## Li2CdSiS4 in Pmn21, No. 31
DFT-r2SCAN results
volume: 20.7 Å³ per atom

## Ag3TaTe4 in P-43m, No. 215, at 300 K
r2SCAN+rVV10 results
frequency below which heat is carried (50%): 17 cm-1
frequency below which heat is carried (90%): 36 cm-1